| Formula | Space group | System | Method | Ionization energy [eV] |
|---|---|---|---|---|
| AlGaAs₂ | Cm | (010) face, slab thickness = 9.9 Å | PBE+D3(BJ) | 5.14 |